Computed values

A sheet of brucite (MgH2O2) (1 layer thick) was studied in PBE+D3(BJ), where its ΔH_f equals -1.7 eV atom⁻¹.

Within DFT-r2SCAN, Br substituting for Te in PtTe2 (P-3m1) (1 in 18) is found to have an electronic DOS in a window of about ±0.4 eV centered on the Fermi energy of 0.386 states/eV per atom.

Within PBE0@PBE, MgS (P63mc) is found to have a calculated largest energy gap near the Fermi level of 5.200 eV and a calculated HOMO-LUMO gap of 5.200 eV.

CuPt-ordered Ga2PAs(11-20) (6.0 Å thick film) was studied in DFT-PBE, where its valence band maximum below the vacuum level equals 5.2 eV.

Mg substituting for Cu in ScCu2InO4 (P-3m1) (12.5% Mg) was studied in PBE+U (remark: doubtful), where its net spin magnetic moment per cell equals 0.125 μB and its largest local spin magnetic moment μ_spin equals 0.009 μB.

LaCo2Ge2(101) (I4/mmm) (11.4 Å thick film) was studied in DFT-r2SCAN, where its E_vac − E_F equals 4.5 eV.

Within PBE0@PBE, the (11-20) surface of GaAl2As3 (P3m1) (10.1 Å film) is found to have a conduction band minimum below the vacuum level of 3.9 eV.

TaNb2Ru9 (P-3m1) was studied in MACE-MPA-0 (machine-learned potential), where its ΔH_f equals -0.1 eV atom⁻¹.

Within PBE+D3(BJ), a sheet of TiSSe (R3m) (5-layer slab) (remark: doubtful) is found to have a conduction band minimum below the vacuum level of 5.8 eV.

The (100) surface of cobalt monophosphide (CoP) (Pnma) (5.0 Å thick film) was studied in MACE-MPA-0 (machine-learned potential), where its γ_surf equals 2.1 J m⁻².

Within rev-vdW-DF2, Si6GeC3Sn2 (Cm) is found to have an average volume per atom of 18 Å³ per atom.

Within rSCAN, BeCd4Se2Te3(010) (Cm) (8.7 Å thick film) (remark: doubtful: it includes the strain energy of another functional's geometry) is found to have a γ_surf of 0.3 J m⁻².

Y on the Sr site in cubic strontium difluoride (Fm-3m) (1 in every 8 substituted) was studied in DFT-HSE06 (remark: doubtful: the moment doesn't fit the electron count, so bands are partly filled on this k-mesh), where its calculated largest energy gap near the Fermi level equals 8.154 eV, its calculated HOMO-LUMO gap equals 0.000 eV, its net spin magnetic moment per cell equals 0.750 μB and its largest local spin magnetic moment μ_spin equals 0.019 μB.

Within DFT-PBE, Si substituting for Sb (next to 4 Bi, 2 Sb and 6 Yb) in YbBiSb (Amm2) (1 in 12) is found to have a substitution energy of 0.9 eV.

A sheet of Ge2CO2 (I-4m2) (4 layers) was studied in DFT (LDA), where its conduction band minimum below the vacuum level equals 6.5 eV.

Sc2CO (P-6m2) was studied in DFT-PBE, where its calculated energy band gap equals 0.0 eV.

A sheet of germanium monophosphide (GeP) (C2/m) (1 layer thick) was studied in DFT (LDA), where its conduction band minimum below the vacuum level equals 4.0 eV.

Within PBE+D3(BJ), In4Se3S (R3m) is found to have an average volume per atom of 29 Å³ per atom.

Within DFT-PBE, monoclinic dilithium carbonate is found to have a closest atom–atom distance of 1.286 Å.

Si substituting for B in calcite-type AlBO3 (R-3c) (1 in 8) was studied in DFT-r2SCAN (remark: doubtful), where its largest local spin magnetic moment μ_spin equals 0.124 μB.

A (0001) film of cobalt metal (Co) (approximately 12 Å thick, with Cu on the outermost Co sites) was studied in DFT-PBE, where its net magnetization equals 1.1 μB/atom.

Bi2Sb2Se3STe2 (Pm) was studied in DFT (LDA), where its mixing energy relative to BiSbSe2Te and BiSbS2Te in the P2/m structure equals 0.556 meV per atom.

Within DFT-PBE, the (010) surface of TiSi (Cmmm) (12.3 Å film) is found to have an electronic DOS in a window of about ±0.2 eV centered on the Fermi energy of 0.695 states/eV per atom.

Mg2GeSiN4 (P21) was studied in DFT-PBE, where its average volume per atom equals 11 Å³ per atom.

Within DFT-PBEsol, scandium orthotantalate (ScTaO4) (I-4m2) is found to have a ΔH_f of -3.3 eV atom⁻¹.

Ag2InGaSe4(100) (I-4) (6.0 Å thick film) was studied in PBE+D3 (remark: doubtful: it includes the strain energy of another functional's geometry), where its γ_surf equals 0.8 J m⁻².

A neutral Cs vacancy (site 2 of 2) in Cs2Mg2Br3I3 (P-6m2) (30-atom cell) was studied in DFT-PBEsol, where its average outward breathing displacement of the defect's nearest neighbours equals 0.021 Å and its maximum atomic displacement in the host lattice equals 0.071 Å.

cubic AgIn5S8 was studied in DFT-r2SCAN, where its electronic DOS in a window of about ±0.4 eV centered on the Fermi energy equals 0.016 states/eV per atom.

Within PET-OMAD-S (machine-learned potential), Zr3RhCu2 (Cmmm) is found to have an average volume per atom of 17 Å³ per atom.

C54-titanium disilicide(001) (10.6 Å thick film) was studied in MACE-MPA-0 (machine-learned potential), where its γ_surf equals 1.8 J m⁻².

Within MACE-MPA-0 (machine-learned potential), HInO2(100) (Pmn21) (6.6 Å thick film) is found to have a γ_surf of 1.1 J m⁻².

Within DFT-r2SCAN, a sheet of In2Ga2Te3Se is found to have a ΔH_f of -0.5 eV atom⁻¹.